LAK run on Ta2Nb2Se3S3 (No. 6) (remark: doubtful: it includes the strain energy of another functional's geometry) finished: energy of mixing from Nb4Se3S3 and Ta4Se3S3 in the Pm structure = -9.061 meV/atom